First-principles data

protonolysis reaction Al(CH₃O)F₂(g) + CH₃OH(g) → Al(CH₃O)₂F(g) + HF(g) by collision-limit rate theory on CCSD(T)//ωB97X-D3(BJ) (remark: the same calculation in ωB97M-V missed its lab check on rates; no saddle was found, and the real rate may be far lower; the pair may be trapped as a complex) => log10 of the upper-bound bimolecular rate constant in cm³/(molecule·s) at 100 °C (high-pressure limit) -16.6, log10 of the upper-bound bimolecular rate constant in cm³/(molecule·s) at 200 °C (high-pressure limit) -15.3, log10 of the upper-bound bimolecular rate constant in cm³/(molecule·s) at 300 °C (high-pressure limit) -14.4, log10 of the upper-bound bimolecular rate constant in cm³/(molecule·s) at 400 °C (high-pressure limit) -13.7
gas-phase abstraction pathway from CoH(PF₃)₄ + CH₃ to Co(PF₃)₄ + CH₄ by collision theory for hard spheres 5 Å across (remark: not checked against measurements; no saddle was found, and the real rate may be far lower) => log10 of the upper-bound bimolecular rate constant in cm³/(molecule·s) at 100 °C (high-pressure limit) -9.2, log10 of the upper-bound bimolecular rate constant in cm³/(molecule·s) at 200 °C (high-pressure limit) -9.2, log10 of the upper-bound bimolecular rate constant in cm³/(molecule·s) at 300 °C (high-pressure limit) -9.1, log10 of the upper-bound bimolecular rate constant in cm³/(molecule·s) at 400 °C (high-pressure limit) -9.1
the gas-phase protolysis YCl3 + HN(CH3)2 → Y(N(CH3)2)Cl2 + HCl by collision-limit rate theory on PW6B95-D3(BJ)//ωB97X-D3(BJ) (remark: the same calculation in ωB97M-V missed its lab check on rates; no saddle was found, and the real rate may be far lower; the pair may be trapped as a complex) => log10 of the upper-bound bimolecular rate constant in cm³/(molecule·s) at 100 °C (high-pressure limit) -25.1, log10 of the upper-bound bimolecular rate constant in cm³/(molecule·s) at 200 °C (high-pressure limit) -22.0, log10 of the upper-bound bimolecular rate constant in cm³/(molecule·s) at 300 °C (high-pressure limit) -19.9, log10 of the upper-bound bimolecular rate constant in cm³/(molecule·s) at 400 °C (high-pressure limit) -18.4
gas-phase oxidative addition Rh(EtCp)(CO) + HI → RhH(EtCp)I(CO) by collision theory for hard spheres 5 Å across (remark: not checked against measurements; no saddle was found, and the real rate may be far lower; may be far slower at low pressure) => log10 of the upper-bound bimolecular rate constant in cm³/(molecule·s) at 100 °C (high-pressure limit) -9.6, log10 of the upper-bound bimolecular rate constant in cm³/(molecule·s) at 200 °C (high-pressure limit) -9.6, log10 of the upper-bound bimolecular rate constant in cm³/(molecule·s) at 300 °C (high-pressure limit) -9.5, log10 of the upper-bound bimolecular rate constant in cm³/(molecule·s) at 400 °C (high-pressure limit) -9.5
the gas-phase ligand exchange NiCl2 + In(CH3)3 → Ni(CH3)Cl + In(CH3)2Cl by collision-limit rate theory on PBE0-D3(BJ)//ωB97X-D3(BJ) (remark: not checked against measurements; no saddle was found, and the real rate may be far lower; the pair may be trapped as a complex) => log10 of the upper-bound bimolecular rate constant in cm³/(molecule·s) at 100 °C (high-pressure limit) -9.6, log10 of the upper-bound bimolecular rate constant in cm³/(molecule·s) at 200 °C (high-pressure limit) -9.5, log10 of the upper-bound bimolecular rate constant in cm³/(molecule·s) at 300 °C (high-pressure limit) -9.5, log10 of the upper-bound bimolecular rate constant in cm³/(molecule·s) at 400 °C (high-pressure limit) -9.5
bimolecular gas-phase exchange GaH(C₂H₅)₂ + AlH₃ → GaH₂(C₂H₅) + AlH₂(C₂H₅) by collision-limit rate theory on ωB97M-V//ωB97X-D3(BJ) (remark: not checked against measurements; no saddle was found, and the real rate may be far lower) => log10 of the upper-bound bimolecular rate constant in cm³/(molecule·s) at 100 °C (high-pressure limit) -9.4, log10 of the upper-bound bimolecular rate constant in cm³/(molecule·s) at 200 °C (high-pressure limit) -9.3, log10 of the upper-bound bimolecular rate constant in cm³/(molecule·s) at 300 °C (high-pressure limit) -9.3, log10 of the upper-bound bimolecular rate constant in cm³/(molecule·s) at 400 °C (high-pressure limit) -9.2
gas-phase ligand exchange Hf(N(CH3)2)4 + Zn(C2H5)2 → Hf(N(CH3)2)3(C2H5) + Zn(N(CH3)2)(C2H5) by collision-limit rate theory on r2SCAN-D4//ωB97X-D3(BJ) (remark: not checked against measurements; no saddle was found, and the real rate may be far lower) => log10 of the upper-bound bimolecular rate constant in cm³/(molecule·s) at 100 °C (high-pressure limit) -18.6, log10 of the upper-bound bimolecular rate constant in cm³/(molecule·s) at 200 °C (high-pressure limit) -16.5, log10 of the upper-bound bimolecular rate constant in cm³/(molecule·s) at 300 °C (high-pressure limit) -15.1, log10 of the upper-bound bimolecular rate constant in cm³/(molecule·s) at 400 °C (high-pressure limit) -14.1
abstraction reaction Ta(CH₃)₃Cl₂ + F → Ta(CH₂)(CH₃)₂Cl₂ + HF in the gas phase by collision theory for hard spheres 5 Å across (remark: not checked against measurements; no saddle was found, and the real rate may be far lower; the pair may be trapped as a complex) => log10 of the upper-bound bimolecular rate constant in cm³/(molecule·s) at 100 °C (high-pressure limit) -9.3, log10 of the upper-bound bimolecular rate constant in cm³/(molecule·s) at 200 °C (high-pressure limit) -9.2, log10 of the upper-bound bimolecular rate constant in cm³/(molecule·s) at 300 °C (high-pressure limit) -9.2, log10 of the upper-bound bimolecular rate constant in cm³/(molecule·s) at 400 °C (high-pressure limit) -9.2